DFT-r2SCAN gives Ti₃GeC (space group Pnma) a N_3d(EF) of Ti in states/(eV·Ti atom) of 0.80, a N_4s(EF) of Ge in states/(eV·Ge atom) of 0.006, a N_4p(EF) of Ge in states/(eV·Ge atom) of 0.12 and a N_2p(EF) of C in states/(eV·C atom) of 0.072.
r2SCAN+rVV10 predicts that C₂₀H₃₀N₂O₆P₂ (space group P-1) has a mean C Bader volume of 9.7 Å^3, a mean H Bader volume of 6.4 Å^3, a mean P Bader volume of 3.6 Å^3, a mean O Bader volume of 16.0 Å^3 and a mean N Bader volume of 16.2 Å^3.
DFT-r2SCAN gives RbTcO3 (space group P-1) an effective mass of electrons at an angle of 8° to the crystallographic a axis of 7.1 m₀, an effective electron mass along a direction 6° from [010] of 9.4 m₀ and an electron effective mass perpendicular to the ab plane of 49 m₀.
DFT-r2SCAN gives Ni2Ir (space group C2/m) a mean Bader effective charge QB of Ni of 0.19 e and a mean Bader effective charge QB of Ir of -0.38 e.
DFT-r2SCAN gives YMg₄Pd₂ (space group P4₂/mnm) an electric field gradient Vzz at Pd of -4.20 ×10²¹ V/m², a quadrupole asymmetry parameter for palladium of 0.19, an absolute value of eQV_zz/h at the palladium nucleus of 67.0 MHz and a frequency of the uppermost Pd NQR line of 20.0 MHz.
DFT-r2SCAN gives tolovkite (IrSbS) (space group P213) a computed lowest direct energy gap with spin–orbit effects of 1.73 eV.
DFT-r2SCAN gives YGa₅ (space group Cmmm) a density of 6.46 g/cc.
DFT-r2SCAN gives Mg5Ga2As6 (space group Pbam) a N(EF) of 0.018 per eV per atom.